Relaxed structures from a DFT study of Si substituting for Al at the coincidence interface of Al-terminated θ-CuAl2(001) with Ta-terminated WC-type TaN(0001)

They can include metastable forms and reference structures, such as a clean host or a free molecule. Learned potentials proposed many of the starting structures, and made any amorphous part.

A slab (Al61Cu31N45SiTa60), relaxed in r2SCAN with the first 48 atoms held:
198
Lattice="6.0007 6.0007 0 -12.0015 6.0007 0 0 0 35.52" pbc="T T F"
N 1.68 2.054 13.746
N -9.531 5.256 13.701
N -1.928 5.659 13.749
N 5.671 6.046 13.747
N -4.745 6.469 13.737
N -7.523 7.259 13.728
N -5.535 9.249 13.729
N -1.137 2.862 13.8
N -3.934 3.651 13.75
N 3.668 4.057 13.757
N -6.737 4.447 13.77
N 0.883 4.844 13.791
N 2.879 6.842 13.792
N 0.071 7.654 13.776
N -2.721 8.462 13.771
Ta -2.366 4.076 15.233
Ta -5.137 4.861 15.187
Ta -7.973 5.676 15.172
Ta -0.339 6.023 15.22
Ta -10.721 6.429 15.155
Ta -3.154 6.846 15.186
Ta 1.687 8.048 15.224
Ta -8.712 8.436 15.191
Ta -3.969 9.682 15.174
Ta -6.727 10.421 15.196
Ta -1.525 1.22 15.271
Ta 0.488 3.234 15.269
Ta 2.478 5.23 15.32
Ta -5.948 7.657 15.251
Ta -1.124 8.832 15.311
Cu -6.841 4.748 17.242
Cu -3.059 8.53 17.239
Cu -9.945 7.494 17.337
Cu -5.804 11.642 17.342
Cu -2.603 2.602 17.419
Cu -0.912 4.29 17.423
Al -4.739 3.614 17.632
Al -9.335 5.018 17.601
Al -1.927 6.425 17.613
Al -4.758 6.456 17.589
Al 0.818 6.852 17.598
Al -8.035 9.699 17.561
Al -7.471 7.071 17.698
Al -5.394 9.16 17.7
Al -0.283 1.967 17.804
Al 1.44 4.119 17.8
Al 3.557 6.237 17.795
Al -1.16 8.836 18.72
Ta -1.534 1.257 6.513
Ta 0.467 3.257 6.513
Ta -2.331 4.054 6.514
Ta -5.13 4.853 6.507
Ta 2.467 5.257 6.514
Ta -7.932 5.655 6.5
Ta -0.33 6.055 6.515
Ta -10.735 6.457 6.503
Ta -3.13 6.854 6.507
Ta -5.932 7.655 6.5
Ta 1.67 8.055 6.515
Ta -8.734 8.458 6.504
Ta -1.129 8.854 6.508
Ta -3.931 9.655 6.5
Ta -6.734 10.458 6.504
N 1.665 2.059 7.98
N -1.133 2.856 7.989
N -3.932 3.654 7.987
N 3.666 4.059 7.981
N -6.732 4.454 7.979
N 0.868 4.857 7.99
N -9.534 5.257 7.973
N -1.931 5.655 7.987
N 5.665 6.059 7.98
N -4.731 6.455 7.978
N 2.868 6.856 7.99
N -7.534 7.257 7.973
N 0.069 7.655 7.988
N -2.731 8.455 7.979
N -5.534 9.258 7.973
Ta -1.528 1.251 9.416
Ta 0.472 3.252 9.415
Ta -2.326 4.05 9.414
Ta -5.126 4.849 9.405
Ta 2.473 5.251 9.417
Ta -7.927 5.65 9.396
Ta -0.326 6.05 9.416
Ta -10.729 6.452 9.398
Ta -3.125 6.85 9.405
Ta -5.927 7.651 9.397
Ta 1.674 8.05 9.416
Ta -8.729 8.452 9.401
Ta -1.125 8.849 9.409
Ta -3.926 9.65 9.396
Ta -6.729 10.452 9.401
N -9.531 5.253 10.846
N 1.668 2.058 10.859
N -1.13 2.853 10.879
N -3.93 3.651 10.87
N 3.667 4.057 10.863
N -6.73 4.449 10.861
N 0.871 4.853 10.88
N -1.928 5.653 10.87
N 5.666 6.056 10.86
N -4.731 6.454 10.858
N 2.871 6.853 10.88
N -7.53 7.255 10.851
N 0.071 7.653 10.875
N -2.726 8.454 10.861
N -5.531 9.254 10.851
Ta -1.529 1.252 12.337
Ta 0.471 3.251 12.336
Ta -2.327 4.05 12.325
Ta -5.129 4.849 12.31
Ta 2.473 5.251 12.34
Ta -7.926 5.649 12.295
Ta -0.324 6.051 12.329
Ta -10.73 6.453 12.293
Ta -3.126 6.852 12.31
Ta -5.928 7.652 12.303
Ta 1.673 8.048 12.329
Ta -8.728 8.453 12.305
Ta -1.126 8.85 12.333
Ta -3.925 9.65 12.295
Ta -6.73 10.452 12.305
Cu -3.777 1.966 19.344
Cu -9.152 8.401 19.327
Cu -6.735 10.847 19.308
Cu -6.334 5.26 19.449
Cu -0.309 5.449 19.365
Cu -3.566 7.993 19.45
Al -2.282 3.947 19.82
Al -10.628 6.304 19.888
Al -1.507 1.156 20.367
Al 0.529 3.182 20.401
Al -5.482 9.153 20.637
Al -2.686 10.329 20.623
Al -5.528 3.138 20.715
Al 3.399 4.288 20.709
Al -4.246 5.933 20.666
Al -7.401 7.198 20.664
Al 1.541 6.126 20.751
Al -1.47 7.207 20.762
Cu -6.418 11.241 21.641
Cu -3.457 2.214 21.712
Cu -0.544 5.133 21.742
Cu -9.509 8.084 21.652
Cu -6.517 5.168 21.825
Cu -3.524 8.157 21.829
Al 0.451 1.266 22.8
Al -1.455 3.162 22.935
Al -4.428 4.235 22.874
Al 1.532 4.184 22.894
Al 3.477 6.171 22.885
Al -7.44 9.163 22.877
Al -8.573 6.06 22.995
Al -2.557 6.098 22.993
Al -5.567 7.22 23.012
Al 0.418 7.204 23.01
Al -1.522 9.111 22.982
Al -4.493 10.181 23.056
Cu -3.541 2.246 24.095
Cu -9.492 8.156 24.066
Cu -6.518 11.291 24.061
Cu -6.408 5.062 24.224
Cu -0.47 5.199 24.237
Cu -3.589 8.151 24.278
Cu -5.907 9.072 24.945
Al -1.464 1.244 25.247
Al 0.554 3.105 25.199
Al -10.468 6.159 25.18
Al 3.569 4.166 25.252
Al 1.632 6.07 25.316
Al -7.484 7.15 25.271
Al -2.5 10.155 25.32
Al -0.012 8.662 25.441
Cu -1.913 3.675 25.518
Al -4.181 4.644 25.518
Al -2.068 6.717 25.524
Al -4.855 7.229 26.298
Cu -3.675 2.187 26.454
Cu -6.441 5.184 26.623
Cu -9.428 8.048 26.619
Cu -6.38 11.327 26.588
Cu -4.458 9.714 26.941
Al -0.488 5.035 27.001
Al -6.966 9.083 27.352
Al 1.993 4.226 27.494
Al 0.137 1.853 27.609
Al 3.73 6.317 27.682
Si -10.275 5.971 27.785
Al -2.996 5.604 27.903
Al -1.197 7.633 27.926
Al -8.24 4.138 28.037
Al -2.14 3.109 28.112
Al -5.055 3.55 28.079
Al -7.847 6.763 28.072
Al 1.221 6.765 28.094
Al -3.767 8.055 28.719
Al -5.515 6.033 28.957

A slab (Al61Cu31N45SiTa60), relaxed in r2SCAN with the first 48 atoms held:
198
Lattice="6.0007 6.0007 0 -12.0015 6.0007 0 0 0 35.52" pbc="T T F"
N 1.68 2.054 13.746
N -9.531 5.256 13.701
N -1.928 5.659 13.749
N 5.671 6.046 13.747
N -4.745 6.469 13.737
N -7.523 7.259 13.728
N -5.535 9.249 13.729
N -1.137 2.862 13.8
N -3.934 3.651 13.75
N 3.668 4.057 13.757
N -6.737 4.447 13.77
N 0.883 4.844 13.791
N 2.879 6.842 13.792
N 0.071 7.654 13.776
N -2.721 8.462 13.771
Ta -2.366 4.076 15.233
Ta -5.137 4.861 15.187
Ta -7.973 5.676 15.172
Ta -0.339 6.023 15.22
Ta -10.721 6.429 15.155
Ta -3.154 6.846 15.186
Ta 1.687 8.048 15.224
Ta -8.712 8.436 15.191
Ta -3.969 9.682 15.174
Ta -6.727 10.421 15.196
Ta -1.525 1.22 15.271
Ta 0.488 3.234 15.269
Ta 2.478 5.23 15.32
Ta -5.948 7.657 15.251
Ta -1.124 8.832 15.311
Cu -6.841 4.748 17.242
Cu -3.059 8.53 17.239
Cu -9.945 7.494 17.337
Cu -5.804 11.642 17.342
Cu -2.603 2.602 17.419
Cu -0.912 4.29 17.423
Al -4.739 3.614 17.632
Al -9.335 5.018 17.601
Al -1.927 6.425 17.613
Al -4.758 6.456 17.589
Al 0.818 6.852 17.598
Al -8.035 9.699 17.561
Al -7.471 7.071 17.698
Al -5.394 9.16 17.7
Al -0.283 1.967 17.804
Al 1.44 4.119 17.8
Al 3.557 6.237 17.795
Al -1.16 8.836 18.72
Ta -1.534 1.257 6.514
Ta 0.467 3.257 6.514
Ta -2.331 4.054 6.514
Ta -5.13 4.853 6.507
Ta 2.467 5.257 6.514
Ta -7.932 5.655 6.5
Ta -0.331 6.055 6.515
Ta -10.735 6.458 6.503
Ta -3.13 6.854 6.507
Ta -5.932 7.655 6.5
Ta 1.67 8.055 6.515
Ta -8.734 8.458 6.504
Ta -1.129 8.854 6.508
Ta -3.931 9.655 6.5
Ta -6.734 10.458 6.504
N 1.665 2.059 7.98
N -1.133 2.856 7.99
N -3.932 3.654 7.987
N 3.666 4.059 7.981
N -6.732 4.454 7.979
N 0.868 4.856 7.99
N -9.534 5.257 7.973
N -1.931 5.655 7.987
N 5.665 6.059 7.98
N -4.732 6.455 7.978
N 2.868 6.856 7.99
N -7.534 7.257 7.973
N 0.069 7.655 7.988
N -2.731 8.455 7.979
N -5.534 9.258 7.973
Ta -1.528 1.251 9.416
Ta 0.472 3.252 9.416
Ta -2.326 4.05 9.415
Ta -5.126 4.849 9.405
Ta 2.473 5.251 9.417
Ta -7.927 5.65 9.396
Ta -0.326 6.05 9.416
Ta -10.729 6.452 9.399
Ta -3.125 6.85 9.405
Ta -5.927 7.651 9.397
Ta 1.674 8.05 9.416
Ta -8.729 8.452 9.401
Ta -1.125 8.849 9.409
Ta -3.926 9.65 9.396
Ta -6.729 10.452 9.401
N -9.531 5.253 10.846
N 1.668 2.058 10.859
N -1.13 2.853 10.879
N -3.93 3.651 10.87
N 3.667 4.057 10.863
N -6.73 4.449 10.861
N 0.871 4.853 10.88
N -1.928 5.653 10.87
N 5.666 6.056 10.86
N -4.731 6.454 10.858
N 2.871 6.853 10.881
N -7.53 7.255 10.851
N 0.07 7.653 10.875
N -2.726 8.454 10.861
N -5.531 9.254 10.851
Ta -1.528 1.252 12.337
Ta 0.471 3.251 12.337
Ta -2.327 4.05 12.325
Ta -5.129 4.849 12.311
Ta 2.473 5.251 12.34
Ta -7.926 5.649 12.295
Ta -0.324 6.051 12.329
Ta -10.73 6.453 12.293
Ta -3.126 6.852 12.31
Ta -5.928 7.652 12.303
Ta 1.673 8.048 12.33
Ta -8.728 8.453 12.305
Ta -1.126 8.85 12.333
Ta -3.925 9.65 12.295
Ta -6.73 10.452 12.306
Cu -3.766 1.951 19.349
Cu -9.139 8.405 19.314
Cu -6.731 10.838 19.304
Cu -6.284 5.256 19.434
Cu -0.345 5.443 19.389
Cu -3.531 7.99 19.461
Al -2.282 3.926 19.887
Al -10.615 6.299 19.875
Al -1.489 1.138 20.367
Al 0.528 3.189 20.414
Al -7.373 7.208 20.641
Al -5.447 9.154 20.626
Al -2.667 10.319 20.602
Al -5.509 3.12 20.715
Al 3.388 4.3 20.699
Al -4.219 5.942 20.677
Al 1.529 6.111 20.748
Al -1.472 7.195 20.792
Cu -9.511 8.082 21.622
Cu -6.413 11.223 21.633
Cu -3.427 2.184 21.725
Cu -0.55 5.141 21.811
Cu -6.48 5.175 21.795
Cu -3.507 8.127 21.864
Al 0.434 1.265 22.753
Al -4.38 4.205 22.848
Al -7.44 9.161 22.84
Al 1.533 4.18 22.922
Al -8.557 6.065 22.905
Al 3.497 6.136 22.901
Al -1.477 9.115 22.916
Al -1.441 3.157 23.005
Al -5.565 7.227 22.986
Al 0.459 7.181 22.989
Al -4.5 10.151 23.04
Al -2.564 6.12 23.151
Cu -9.455 8.153 24.028
Cu -3.486 2.204 24.124
Cu -6.507 11.241 24.062
Cu -6.368 5.077 24.184
Cu -0.491 5.182 24.326
Cu -3.575 8.157 24.336
Cu -5.969 8.947 24.922
Al -10.475 6.206 25.06
Al 0.558 2.974 25.193
Al -2.546 10.273 25.171
Al 3.628 4.041 25.32
Al 1.73 5.978 25.303
Al -7.615 6.989 25.309
Al -0.048 8.639 25.277
Al -1.518 1.052 25.403
Al -4.078 4.495 25.467
Cu -1.815 3.518 25.782
Al -2.12 6.752 25.839
Al -5.04 6.911 26.098
Cu -3.724 2.105 26.453
Cu -6.416 4.938 26.58
Cu -6.065 11.016 26.551
Cu -9.391 7.905 26.697
Si -0.256 5.07 26.75
Cu -4.213 9.099 26.758
Al -6.881 8.907 27.403
Al 0.293 1.418 27.505
Al 1.851 3.976 27.542
Al -9.768 5.387 27.521
Al -1.839 9.151 27.512
Al 4.008 5.573 27.819
Al -2.694 4.74 27.938
Al -5.215 3.11 28.058
Al -7.609 6.576 28.2
Al 1.625 6.552 28.246
Al -2.061 2.229 28.351
Al -3.512 7.31 28.411
Al -0.946 6.84 28.535
Al -5.33 5.557 28.852

A slab (Al61Cu31N45SiTa60), relaxed in r2SCAN with the first 48 atoms held:
198
Lattice="6.0007 6.0007 0 -12.0015 6.0007 0 0 0 35.52" pbc="T T F"
N 1.68 2.054 13.746
N -9.531 5.256 13.701
N -1.928 5.659 13.749
N 5.671 6.046 13.747
N -4.745 6.469 13.737
N -7.523 7.259 13.728
N -5.535 9.249 13.729
N -1.137 2.862 13.8
N -3.934 3.651 13.75
N 3.668 4.057 13.757
N -6.737 4.447 13.77
N 0.883 4.844 13.791
N 2.879 6.842 13.792
N 0.071 7.654 13.776
N -2.721 8.462 13.771
Ta -2.366 4.076 15.233
Ta -5.137 4.861 15.187
Ta -7.973 5.676 15.172
Ta -0.339 6.023 15.22
Ta -10.721 6.429 15.155
Ta -3.154 6.846 15.186
Ta 1.687 8.048 15.224
Ta -8.712 8.436 15.191
Ta -3.969 9.682 15.174
Ta -6.727 10.421 15.196
Ta -1.525 1.22 15.271
Ta 0.488 3.234 15.269
Ta 2.478 5.23 15.32
Ta -5.948 7.657 15.251
Ta -1.124 8.832 15.311
Cu -6.841 4.748 17.242
Cu -3.059 8.53 17.239
Cu -9.945 7.494 17.337
Cu -5.804 11.642 17.342
Cu -2.603 2.602 17.419
Cu -0.912 4.29 17.423
Al -4.739 3.614 17.632
Al -9.335 5.018 17.601
Al -1.927 6.425 17.613
Al -4.758 6.456 17.589
Al 0.818 6.852 17.598
Al -8.035 9.699 17.561
Al -7.471 7.071 17.698
Al -5.394 9.16 17.7
Al -0.283 1.967 17.804
Al 1.44 4.119 17.8
Al 3.557 6.237 17.795
Al -1.16 8.836 18.72
Ta -1.534 1.257 6.513
Ta 0.467 3.257 6.513
Ta -2.331 4.054 6.514
Ta -5.13 4.853 6.507
Ta 2.467 5.257 6.514
Ta -7.932 5.655 6.5
Ta -0.331 6.055 6.515
Ta -10.735 6.457 6.503
Ta -3.13 6.854 6.507
Ta -5.932 7.655 6.5
Ta 1.669 8.055 6.515
Ta -8.734 8.458 6.504
Ta -1.129 8.854 6.508
Ta -3.931 9.655 6.5
Ta -6.734 10.458 6.504
N 1.665 2.059 7.98
N -1.133 2.856 7.989
N -3.932 3.654 7.987
N 3.665 4.059 7.981
N -6.732 4.454 7.979
N 0.868 4.856 7.99
N -9.534 5.257 7.973
N -1.931 5.655 7.987
N 5.665 6.059 7.98
N -4.732 6.455 7.978
N 2.867 6.856 7.99
N -7.534 7.258 7.973
N 0.069 7.655 7.988
N -2.731 8.455 7.979
N -5.534 9.258 7.973
Ta -1.528 1.251 9.416
Ta 0.472 3.252 9.415
Ta -2.326 4.05 9.414
Ta -5.126 4.849 9.405
Ta 2.473 5.251 9.417
Ta -7.927 5.65 9.396
Ta -0.326 6.05 9.416
Ta -10.729 6.452 9.399
Ta -3.126 6.85 9.405
Ta -5.927 7.65 9.397
Ta 1.674 8.05 9.416
Ta -8.729 8.452 9.401
Ta -1.125 8.849 9.409
Ta -3.927 9.65 9.396
Ta -6.729 10.452 9.401
N -9.531 5.253 10.846
N 1.667 2.058 10.859
N -1.13 2.853 10.879
N -3.93 3.651 10.87
N 3.667 4.057 10.863
N -6.73 4.449 10.861
N 0.871 4.853 10.88
N -1.928 5.653 10.87
N 5.666 6.056 10.86
N -4.731 6.454 10.858
N 2.87 6.853 10.88
N -7.53 7.255 10.851
N 0.07 7.653 10.875
N -2.726 8.454 10.861
N -5.532 9.254 10.851
Ta -1.529 1.252 12.337
Ta 0.471 3.251 12.336
Ta -2.327 4.05 12.325
Ta -5.129 4.849 12.311
Ta 2.473 5.251 12.34
Ta -7.926 5.649 12.295
Ta -0.324 6.051 12.329
Ta -10.731 6.453 12.293
Ta -3.126 6.853 12.31
Ta -5.928 7.651 12.303
Ta 1.673 8.048 12.33
Ta -8.728 8.453 12.305
Ta -1.126 8.85 12.333
Ta -3.925 9.65 12.295
Ta -6.73 10.452 12.305
Cu -9.144 8.377 19.314
Cu -6.728 10.815 19.3
Cu -3.769 1.972 19.357
Cu -0.315 5.446 19.363
Cu -6.355 5.232 19.476
Cu -3.539 7.989 19.453
Al -2.285 3.952 19.882
Al -10.621 6.266 19.9
Al -1.494 1.126 20.365
Al 0.538 3.159 20.372
Al -5.464 9.11 20.638
Al -2.664 10.296 20.647
Al 3.392 4.249 20.698
Al -4.298 5.968 20.673
Al 1.548 6.106 20.74
Al -7.408 7.181 20.672
Al -1.422 7.233 20.749
Al -5.496 3.157 20.755
Cu -9.539 8.048 21.633
Cu -6.424 11.184 21.621
Cu -3.433 2.187 21.728
Cu -0.527 5.094 21.74
Cu -6.476 5.17 21.874
Cu -3.497 8.15 21.869
Al 0.406 1.213 22.76
Al 1.491 4.12 22.917
Al -2.48 6.14 22.866
Al 3.454 6.06 22.876
Al -7.493 9.099 22.864
Al -1.466 3.095 22.965
Al -4.338 4.221 22.973
Al -8.607 6.03 22.969
Al -5.534 7.242 22.999
Al 0.458 7.176 23.003
Al -1.498 9.137 23.043
Al -4.499 10.083 23.106
Cu -6.554 11.172 24.026
Cu -3.489 2.02 24.137
Cu -9.55 8.116 24.069
Cu -0.565 5.123 24.255
Cu -6.455 5.175 24.285
Cu -3.493 8.059 24.524
Cu -6.014 8.996 24.968
Al -10.563 6.137 25.075
Al 0.466 3.006 25.23
Al -3.213 5.51 25.226
Al -1.152 7.383 25.224
Al -1.498 1.044 25.273
Al -5.238 3.271 25.291
Al 3.513 4.04 25.306
Al -7.747 7.043 25.336
Al 1.548 5.936 25.4
Al -2.565 10.215 25.441
Cu -2.024 3.433 25.552
Si -5.255 6.939 25.743
Cu -6.381 11.049 26.574
Cu -3.682 1.915 26.722
Cu -6.417 5.022 26.733
Al -0.804 5.129 26.873
Cu -9.451 7.841 26.883
Cu -4.45 8.947 27.05
Al -7.066 8.864 27.42
Al 0.165 1.411 27.511
Al 1.675 3.972 27.522
Al -10.16 5.385 27.549
Al -2.657 7.15 27.483
Al 3.62 5.922 27.598
Al -3.888 4.453 27.659
Al -0.081 8.509 27.667
Al -1.84 2.857 28.083
Al -7.863 6.431 28.253
Al 1.135 6.359 28.322
Al -2.303 9.737 28.264
Al -5.237 6.903 28.364
Al -6.093 4.658 29.401

A slab (Al61Cu31N45SiTa60), relaxed in r2SCAN with the first 48 atoms held:
198
Lattice="6.0007 6.0007 0 -12.0015 6.0007 0 0 0 35.52" pbc="T T F"
N 1.68 2.054 13.746
N -9.531 5.256 13.701
N -1.928 5.659 13.749
N 5.671 6.046 13.747
N -4.745 6.469 13.737
N -7.523 7.259 13.728
N -5.535 9.249 13.729
N -1.137 2.862 13.8
N -3.934 3.651 13.75
N 3.668 4.057 13.757
N -6.737 4.447 13.77
N 0.883 4.844 13.791
N 2.879 6.842 13.792
N 0.071 7.654 13.776
N -2.721 8.462 13.771
Ta -2.366 4.076 15.233
Ta -5.137 4.861 15.187
Ta -7.973 5.676 15.172
Ta -0.339 6.023 15.22
Ta -10.721 6.429 15.155
Ta -3.154 6.846 15.186
Ta 1.687 8.048 15.224
Ta -8.712 8.436 15.191
Ta -3.969 9.682 15.174
Ta -6.727 10.421 15.196
Ta -1.525 1.22 15.271
Ta 0.488 3.234 15.269
Ta 2.478 5.23 15.32
Ta -5.948 7.657 15.251
Ta -1.124 8.832 15.311
Cu -6.841 4.748 17.242
Cu -3.059 8.53 17.239
Cu -9.945 7.494 17.337
Cu -5.804 11.642 17.342
Cu -2.603 2.602 17.419
Cu -0.912 4.29 17.423
Al -4.739 3.614 17.632
Al -9.335 5.018 17.601
Al -1.927 6.425 17.613
Al -4.758 6.456 17.589
Al 0.818 6.852 17.598
Al -8.035 9.699 17.561
Al -7.471 7.071 17.698
Al -5.394 9.16 17.7
Al -0.283 1.967 17.804
Al 1.44 4.119 17.8
Al 3.557 6.237 17.795
Al -1.16 8.836 18.72
Ta -1.534 1.257 6.513
Ta 0.467 3.257 6.513
Ta -2.331 4.054 6.514
Ta -5.13 4.853 6.507
Ta 2.467 5.257 6.514
Ta -7.932 5.655 6.5
Ta -0.331 6.055 6.515
Ta -10.735 6.458 6.503
Ta -3.13 6.854 6.507
Ta -5.932 7.655 6.5
Ta 1.67 8.055 6.515
Ta -8.734 8.458 6.504
Ta -1.129 8.854 6.508
Ta -3.931 9.655 6.5
Ta -6.734 10.458 6.504
N 1.665 2.059 7.98
N -1.133 2.856 7.989
N -3.932 3.654 7.987
N 3.666 4.059 7.981
N -6.732 4.454 7.979
N 0.868 4.857 7.99
N -9.534 5.257 7.973
N -1.931 5.655 7.987
N 5.665 6.059 7.98
N -4.732 6.455 7.978
N 2.868 6.856 7.99
N -7.534 7.258 7.973
N 0.069 7.655 7.988
N -2.731 8.455 7.979
N -5.534 9.258 7.973
Ta -1.528 1.251 9.416
Ta 0.472 3.252 9.415
Ta -2.326 4.05 9.414
Ta -5.126 4.849 9.405
Ta 2.473 5.251 9.417
Ta -7.927 5.65 9.396
Ta -0.326 6.05 9.416
Ta -10.729 6.452 9.399
Ta -3.125 6.85 9.405
Ta -5.927 7.651 9.397
Ta 1.674 8.05 9.416
Ta -8.729 8.452 9.401
Ta -1.125 8.849 9.409
Ta -3.926 9.65 9.396
Ta -6.729 10.452 9.401
N -9.531 5.253 10.846
N 1.668 2.058 10.859
N -1.13 2.853 10.879
N -3.93 3.651 10.87
N 3.667 4.057 10.863
N -6.73 4.449 10.861
N 0.871 4.853 10.88
N -1.928 5.653 10.87
N 5.666 6.056 10.86
N -4.731 6.454 10.858
N 2.871 6.853 10.88
N -7.53 7.255 10.851
N 0.071 7.653 10.875
N -2.726 8.454 10.862
N -5.531 9.254 10.851
Ta -1.529 1.252 12.337
Ta 0.471 3.251 12.336
Ta -2.327 4.05 12.325
Ta -5.129 4.849 12.31
Ta 2.473 5.251 12.34
Ta -7.926 5.649 12.295
Ta -0.324 6.051 12.329
Ta -10.73 6.453 12.293
Ta -3.126 6.852 12.31
Ta -5.928 7.652 12.303
Ta 1.673 8.048 12.329
Ta -8.728 8.453 12.305
Ta -1.126 8.85 12.333
Ta -3.925 9.65 12.295
Ta -6.73 10.452 12.305
Cu -9.148 8.402 19.323
Cu -6.733 10.847 19.307
Cu -3.777 1.973 19.352
Cu -0.314 5.449 19.365
Cu -6.339 5.255 19.451
Cu -3.56 7.99 19.451
Al -2.279 3.943 19.845
Al -10.627 6.301 19.884
Al -1.515 1.149 20.377
Al 0.531 3.179 20.402
Al -5.475 9.157 20.64
Al -2.689 10.33 20.614
Al -5.535 3.131 20.725
Al 3.395 4.295 20.701
Al -4.254 5.941 20.667
Al -7.399 7.201 20.663
Al 1.536 6.124 20.752
Al -1.466 7.203 20.762
Cu -9.512 8.088 21.646
Cu -6.422 11.238 21.642
Cu -3.469 2.2 21.731
Cu -0.547 5.124 21.741
Cu -6.525 5.169 21.822
Cu -3.516 8.159 21.832
Al 0.437 1.271 22.784
Al -1.47 3.153 22.947
Al -4.421 4.239 22.86
Al 1.533 4.186 22.893
Al 3.469 6.16 22.902
Al -7.432 9.164 22.869
Al -8.584 6.066 22.978
Al -2.55 6.1 22.985
Al -5.551 7.224 23.006
Al 0.418 7.183 23.029
Al -1.52 9.106 22.981
Al -4.504 10.161 23.065
Cu -3.552 2.238 24.119
Cu -9.468 8.17 24.065
Cu -6.531 11.27 24.072
Cu -6.436 5.065 24.205
Cu -0.486 5.161 24.238
Cu -3.549 8.14 24.299
Cu -5.896 9.032 24.955
Al -10.519 6.219 25.125
Al 0.549 3.088 25.169
Al -1.48 1.221 25.269
Al 3.597 4.137 25.283
Al 1.615 6.02 25.341
Al -7.497 7.12 25.275
Al -2.604 10.25 25.296
Al -4.274 4.516 25.511
Al -0.184 8.587 25.484
Cu -1.974 3.689 25.562
Al -2.136 6.553 25.568
Al -4.825 7.129 26.24
Cu -3.734 2.142 26.478
Cu -6.454 5.165 26.58
Cu -6.315 11.27 26.625
Cu -9.384 8.009 26.671
Cu -4.416 9.516 26.999
Al -0.468 4.916 27.059
Al -6.915 8.999 27.346
Al 0.185 1.819 27.528
Al 2.02 4.174 27.509
Al 3.77 6.256 27.709
Al -10.095 5.804 27.774
Al -3.07 5.378 27.888
Si -7.725 6.674 27.98
Al -1.244 7.401 28.018
Al -2.095 9.935 27.979
Al -5.218 3.42 28.09
Al 1.235 6.684 28.125
Al -2.133 2.955 28.174
Al -3.792 7.865 28.731
Al -5.572 5.889 28.97
